Computed values

We ran DFT-LDA on a neutral Mo-on-Hf antisite in HfMoN2 in P-6m2 (32-atom cell) and found that its density of states within about 0.4 eV of the Fermi level is 0.484 states/eV per atom.
We ran r²SCAN on Pb substituting for Sb (5-fold site) in LaCu2Sb2 in Cmme (1 in 12) (remark: doubtful) and found that its density of states within about 0.4 eV of the Fermi level is 0.255 states/eV per atom.
We ran GGA-PBEsol on Au substituting for Ni (11-fold site) in VNi in Pnma (1 in 16) and found that its density of states within about 0.4 eV of the Fermi level is 1.047 states/eV per atom.
When a neutral Ti vacancy (V_Ti) (site 2 of 3) in tetragonal Ti5MoCo4 in P4/mmm (40-atom cell) is calculated with GGA-PBEsol, the density of states within about 0.4 eV of the Fermi level is 1.006 states/eV per atom.